Computed values

Compound; Symmetry; Case; Method; Remark; Result
amorphous In-Ga-Zn-O (In:Ga:Zn = 1:4:1); -; O atom (bonded to 1 In and 2 Ga at 1.83 to 2.25 Å), melt-quench model no. 4, without defects; LAK on r2SCAN geometries; "such values missed their lab check; a learned potential made the glass"; nuclear quadrupole coupling constant C_Q of ¹⁷O 3.83 MHz
H interstitial defect in the vicinity of the orthorhombic Hf0.5Zr0.5O2(100)/a-Al2O3 interface; -; orthorhombic Hf0.5Zr0.5O2, 6.4 Å from interface 1, O CN = 1 at q = +1, Hf CN = 1 and Zr CN = 2 at q = -1; TASK; "one site in one model; a metastable level in HSE06; the H stays a proton, with its electrons on the stack's own atoms; the same calculation in HSE06 missed its lab check"; "(+1/0) charge transition level above the VBM of orthorhombic Hf0.5Zr0.5O2 4.83 eV; (0/-1) charge transition level above the VBM of orthorhombic Hf0.5Zr0.5O2 1.93 eV"
one excess Sn atom in amorphous carbon hydrogenated to 36 at.% H; -; charge 0 e, most stable site in each amorphous cell, cell-averaged; PBEsol on r2SCAN geometries; "not checked against measurements; the glass is a bond-switching model"; "E_sol vs. bulk Sn 1.26 eV; solution energy relative to a free Sn atom -2.30 eV"
indium gallium oxide (amorphous, 1 In per 1 Ga); -; O atom (bonded to 1 In and 2 Ga at 1.86 to 2.17 Å), melt-quench model no. 5, without defects; r2SCAN with semicore states; "such values missed their lab check; a learned potential made the glass"; nuclear quadrupole coupling constant C_Q of ¹⁷O 4.54 MHz
α-cristobalite SiO2(101) with 4.9 single silanols per nm²; -; "reaction O-SiH3* + OH → O-SiH2(OH)* + H (ligand's substitution by a radical; following O-H* + SiH3(NiPr2) → O-SiH3* + HNiPr2; the grafted Si is bonded to one O of the surface), 1.63 nm² cell"; RPBE//r2SCAN+rVV10; not checked against measurements; "reaction energy with reactants and products at infinite separation -1.70 eV; pre-desorption reaction energy E_rxn (vs. separated reactants) -1.61 eV; ΔE for desorption of the volatile product -0.09 eV"
monoclinic HfO2(-111) hydroxylated to 2.3 bridged and 2.3 terminal OH groups/nm²; -; "surface Hf atom (bonded to 6 O, and to Cl of the adsorbate; 1.8 Å below the adsorbate-free surface's top heavy atom) beside the adsorbed product of the step O-H* + VOCl3 → O-VOCl2* + HCl, surface coverage 0.76 nm⁻²"; HSE06 ΔSCF on r2SCAN+rVV10 geometries; "its lab check passed, but had no case like this; its calibration, in a metal, may not carry over; the product may have lower forms; less sure for a transition metal in a compound"; Hf 4f7/2 core-level binding energy (CLBE, from the surface's pre-adsorption vacuum level, aligned to one measured peak) 21.41 eV
wurtzite GaN; P63mc; Mn on Ga's site next to P on N's site, charge +2, C3v symmetry; DFT-r2SCAN; -; "phosphorus–manganese bond distance in the defect center 2.139 Å; total spin moment m_spin 2 Bohr magnetons"
the reaction AlH2(acac)* → AlH2* + acac* on Co(0001); -; acac: acetylacetonate; RPBE//rev-vdW-DF2; "the path may rise further; only an estimate, as no saddle converged; a reactant or product has no intact minimum"; transition-state energy relative to the gas-phase reactant 1.19 eV
180°-rotated stack of monolayer MgCl2 on monolayer SnS2 with its registry midway between AbC AcB and AbC BaC; -; sites labeled bottom to top, uppercase for anions and lowercase for cations, strained to the same lattice parameter; rev-vdW-DF2; not checked against measurements; "E_tot − E_tot(AbC AcB stacking) 11.36 meV per unit cell; d_int (distance between the layers' facing atomic planes) 3.199 Å; electrostatic potential difference (vacuum above minus vacuum below) 97.8 mV"
BeSe; F-43m; cleavage along the (111) plane, interlayer spacing 2.24 Å at the cut, Be termination on one face and Se on the other; DFT-r2SCAN; -; "unrelaxed separation energy at an opening displacement of 0.15 Å 0.084 J m-2; unrelaxed separation energy at an opening displacement of 0.3 Å 0.280 J m-2; unrelaxed separation energy at an opening displacement of 0.45 Å 0.532 J m-2; unrelaxed separation energy at an opening displacement of 0.6 Å 0.808 J m-2; unrelaxed separation energy at an opening displacement of 0.65 Å 0.902 J m-2; unrelaxed separation energy at an opening displacement of 0.8 Å 1.183 J m-2"
gaseous TaCl5(C2H4); -; name: pentachloro(ethylene)tantalum; G0W0@ωB97X-D3(BJ)//ωB97X-D3(BJ); not checked against measurements; "BE of occupied level 1 (levels counted from the highest, degeneracies grouped) 10.9 eV; BE of occupied level 2 (levels counted from the highest, degeneracies grouped) 11.6 eV; BE of occupied level 3 (levels counted from the highest, degeneracies grouped) 13.0 eV; BE of occupied level 4 (levels counted from the highest, degeneracies grouped) 13.5 eV; BE of occupied level 5 (levels counted from the highest, degeneracies grouped) 13.7 eV; BE of occupied level 6 (levels counted from the highest, degeneracies grouped) 14.0 eV"
bare rutile GeO2(110); -; ordered monolayer of the phosphonic acid C8H19O3P (R-PO(OH)2 → RPO3H* + H*, R = octyl, H* on a surface anion), molecules packed at 3.74 per nm², 2 to a cell; rev-vdW-DF2; "this kind of calculation missed its lab check; sensitive to the slab's thickness; such tilts were far too large; a proton has passed between the heads, so the equation gives their average form"; average chain tilt angle with respect to the surface normal 49.5 deg
amorphous In-Ga oxide (In:Ga = 1:2); -; "In atom (neighbours O at 2.10, 2.10, 2.20, 2.21, 2.26 and 2.34 Å; nearest metal Ga at 3.08 Å; 4.64 Å from the defect) at an O vacancy holding one H (charge 0; as H on metal; the missing O was bonded to 1 In and 2 Ga; nearest metals Ga at 1.7 Å, In at 2.1 Å, Ga at 2.4 Å, In at 3.0 Å and Ga at 3.6 Å)"; DFT-r2SCAN; "not checked against measurements; a learned potential made the glass; it may ionize in a larger cell; this method's Ga and In couplings were 30 to 70% too small in two measured radicals; the isotropic part lacks core polarization; this form is never the stable one in HSE06"; "isotropic hyperfine constant A_iso of ¹¹⁵In 101 MHz; principal value of A(¹¹⁵In) with the smallest magnitude 98.0 MHz; intermediate-magnitude principal value of the ¹¹⁵In hyperfine tensor 99.0 MHz; largest-magnitude principal value of the ¹¹⁵In hyperfine tensor 106 MHz"
otherwise H-terminated Ge(001)-(2×1); -; reaction I* + H* → HI(g) (recombinative desorption) at facing atoms of two dimer rows (Ge-I and Sn-H), lateral cell area of 2.56 nm²; RPBE//r2SCAN+rVV10; "not checked against measurements; its electronic state is in doubt"; "reaction energy ΔEr to the isolated products 1.80 eV; energy cost of desorbing the gaseous product from the surface -0.07 eV"
gallium zinc oxide (amorphous, 1 Ga per 1 Zn); -; "O atom (bonded to 1 Ga and 2 Zn; 3.59 Å from the defect) at an O vacancy with one H 2.8 Å away (charge -1; as H on metal; the missing O was bonded to 2 Ga and 1 Zn; the metals nearest to the vacant site are Ga at 1.5 Å, Zn at 1.9 Å, Ga at 2.1 Å, Zn at 3.3 Å and Ga at 3.4 Å)"; DFT-r2SCAN; "such values missed their lab check; a learned potential made the glass; metals trap two of the electrons"; "nuclear quadrupole coupling constant C_Q of ¹⁷O 5.22 MHz; quadrupole asymmetry parameter η 0.54"
the aqueous equilibrium [RuO(OH)4] + C4H6O6 ⇌ [RuO2(C4H4O6)(H2O)] + 2 H2O; -; ligand, in any protonation state: L-tartrate; LC-ωPBE-D3(BJ)/SMD//B3LYP-D4 with no outer waters; not checked against measurements, and ωB97M-V/SMD's mean absolute error on binding constants is 9.3 log units; decadic logarithm of Keq at 25 °C 3.4
glassy Na2Si2O5; -; one triplet O2 molecule, most stable site in a single supercell, center 2.37 Å from the nearest unperturbed host atom, shortest guest–host distance d(O–Na) = 2.58 Å, static; r2SCAN+rVV10; "a learned potential made the glass; bonds of the glass change; the search can miss sites where the gas takes an electron or reacts"; "highest harmonic eigenfrequency of the guest with the glass immobilised 1590 1/cm; guest harm. vib. freq. (2nd highest, glass fixed) 160 1/cm; 3rd largest harmonic wavenumber of the guest species with the host immobilized 150 1/cm; 4th highest guest harmonic frequency in the frozen-host approximation 100 1/cm; 5th highest guest harmonic frequency in the frozen-host approximation 90 1/cm; 6th highest guest harmonic frequency in the frozen-host approximation 50 1/cm"
HfN; Fm-3m; He trapped at a vacancy of Hf, He next to 6 N; RPBE on rescaled r2SCAN geometries; not checked against measurements; "binding energy Eb between the vacancy and the He interstitial (zero-point vibrations omitted, positive if binding is favourable) 3.55 eV; trapping energy of interstitial helium at the vacancy (positive if trapping is favourable, including r2SCAN zero-point energy) 3.59 eV"
CH4 adsorbed on Ge(110), with one H on each top Ge atom; -; coverage 0.74 per nm², intact; HSE06-D3//r2SCAN+rVV10; not checked against measurements; energy of adsorption, negative when adsorption is favorable -0.13 eV
β-Si3N4; -; vacancy-hafnium pair (Vac_N–Hf_Si), ground-state configuration in each charge state; DD-r2SCAN; not checked against measurements; "minimum principal component of the elastic dipole tensor, charge state -1, Fermi level at the valence band maximum (positive for expansion) 10.6 eV; middle of the three eigenvalues of the elastic dipole P, charge state q = -1, Fermi level pinned at the VBM, P > 0 for expansion 13.9 eV; highest elastic dipole principal value for the defect with charge -1, Fermi level at the top of the valence band (expansion positive) 19.1 eV"
gallium zinc oxide (amorphous, 5 Ga per 1 Zn); -; "O atom (bonded to 3 Ga; 3.74 Å from the defect) at interstitial H (charge +1; as a hydroxyl; nearest metals Ga at 2.3 Å, Ga at 2.4 Å, Ga at 2.7 Å, Ga at 2.9 Å and Ga at 3.1 Å)"; DFT-r2SCAN; "such values missed their lab check; a learned potential made the glass"; "nuclear quadrupole coupling constant C_Q of ¹⁷O 5.53 MHz; quadrupole asymmetry parameter η 0.55"
bare (111)-oriented iridium surface; -; "surface Ir atom (bonded to 9 Ir, and to N and Ti of the adsorbate; 0.2 Å above the adsorbate-free surface's top heavy atom; one of 2 alike) beside the adsorbed product of the step Ti(NMe2)4 → Ti(NMe2)3* + NMe2*, surface coverage 0.98 nm⁻²"; r2SCAN+rVV10; the product may have lower forms; "length of the shortest iridium–iridium bond 2.67 Å; length of the longest iridium–iridium bond 2.86 Å; substrate–adsorbate bond distance d(Ir–N) 2.16 Å; substrate–adsorbate bond distance d(Ir–Ti) 2.69 Å"
anatase (TiO2); -; lead substitutional on titanium; r2SCAN with HSE06 band edges; a further charge may be stable; sole stable charge state 0.00 e
C; Fd-3m; O on C's site next to Sn on C's site, charge +1, spin 1/2, about Cs symmetry, nucleus: Sn with 1 O at 1.88 Å and 5 C at 1.88 to 2.58 Å, part of the defect, 2.61 Å from the atom with the most spin; r2SCAN on HSE06 geometries; the isotropic part lacks core polarization; "isotropic ¹¹⁹Sn hyperfine coupling constant A_iso 150 MHz; anisotropic part (A∥ − a)/2 of the ¹¹⁹Sn hyperfine interaction -14.9 MHz"